[r2SCAN] Cu3Ni2 (C2/m), on the lattice of Mo3Ni2: wavenumber of the lowest-lying optical phonon at the Brillouin zone centre (negative if imaginary) = 33.97 cm⁻¹
[r2SCAN] Pb2CuO4 (I4/mmm): wavenumber of the lowest-lying optical phonon at the Brillouin zone centre (negative if imaginary) = -56.75 cm⁻¹
[rev-vdW-DF2] HfNb2 (P-6m2): single-crystal elastic constant C44 = -3.83 GPa
[rVV10] SnPtS2Se2 (P3m1): calculated minimum direct band gap = 0.951 eV
[r2SCAN] Ba2La2InGa3Al4 (I4mm): single-crystal elastic constant C33 = 36.73 GPa, single-crystal elastic constant C44 = 19.91 GPa, Hill-averaged Poisson ratio = 0.212, longitudinal wave speed cL in a polycrystal = 3.503 km s⁻¹, transverse sound velocity vt of the polycrystalline aggregate = 2.118 km s⁻¹, θD from the mean sound velocity = 231.2 K
[EAM (force field)] CoPtCu (P4/nmm): wavenumber of the lowest-lying optical phonon at the Brillouin zone centre (negative if imaginary) = 61.57 cm⁻¹
[sX-LDA] GaAlNP (R3m), at 6 GPa: calculated band gap = 0.00 eV
[HSE06] RbTlHgS2 (P2/c): hole conductivity effective mass (directional harmonic mean) = 1.137 m₀, maximum phonon frequency at Γ (simulation cell) = 366.2 cm⁻¹
[rigid-ion Morse (force field)] MgZn2O3 (I-4m2), at 6 GPa: average volume per atom = 11.4 Å³/atom
[PET-MAD-S 1.6 (machine-learned potential)] barium metasilicate (R-3m), -4.5% [1-100] uniaxial strain: E_strained − E_unstrained = 19.29 meV/atom, uniaxial stress (tension positive) = -11.87 GPa
[r²SCAN+D3(BJ)-ATM] BaCF (C2/m): static k value = 8.2
[r2SCAN] Al3InAsSb3 (Cm): mass per unit volume = 4.558 g/cm3, ⟨dNN⟩ = 2.576 Å, a-axis lattice constant = 8.703 Å, length of lattice vector b = 8.684 Å, length of lattice vector c = 7.503 Å, β (conventional cell) = 125.2 deg
[PBEsol] Ba2Br5 (Ibam), -2.25% equibiaxial strain in (001): average volume per atom = 30.2 Å³/atom
[HSE06] BeCd4Se2Te3 (Cm): wavenumber of the lowest-lying optical phonon at the Brillouin zone centre (negative if imaginary) = 33.16 cm⁻¹
[PBEsol] Ir4RhAl5 (P4/m): room-temperature resistivity = 5.7 μΩ-cm
[r2SCAN] InGaPBi (P3m1): wavenumber of the lowest-lying optical phonon at the Brillouin zone centre (negative if imaginary) = 38.13 cm⁻¹
[r2SCAN] Sr2Au (I4/mmm): a-axis lattice constant = 3.878 Å, length of lattice vector c = 14.33 Å, mass per unit volume = 5.738 g/cm3, ⟨dNN⟩ = 3.288 Å
[PET-MAD-S 1.6 (machine-learned potential)] Cd2Zn2STeSe2 (Amm2): transverse sound velocity vt of the polycrystalline aggregate = 1.962 km s⁻¹, θD from the mean sound velocity = 220.3 K
[r2SCAN] In2AlN3 (I-4m2), -0.75% equibiaxial strain in (001): strain along the (001) plane normal = 0.919 %
[PBEsol] TaRh (P4/mmm): electronic density of states near the Fermi level (within about 0.2 eV) = 0.742 states/eV per atom, avg. Fermi velocity vF = 6.268 10⁵ m/s, shear modulus (VRH average) = 95.13 GPa, E_Hill = 254.5 GPa, single-crystal elastic constant C11 = 427.6 GPa, single-crystal elastic constant C12 = 148.5 GPa
[HSE06] TaW2MoP4 (P3m1): calculated band gap = 0.00 eV
[HSE06] BAlAs2 (Pmm2): longest center-to-vertex distance in the As coordination polyhedron = 2.426 Å
[r2SCAN] MgZrN2 (R-3m), -3% equibiaxial strain in (0001): a-axis lattice constant = 3.116 Å, length of lattice vector c = 15.54 Å, mass per unit volume = 5.472 g/cm3, ⟨dNN⟩ = 2.205 Å, distance from zirconium to the closest atom in its first coordination shell = 2.193 Å, longest center-to-vertex distance in the Zr coordination polyhedron = 2.193 Å
[HSE03] Nb4Ta4SiGe3 (Amm2) (remark: doubtful): electronic density of states near the Fermi level (within about 0.4 eV) = 0.442 states/eV per atom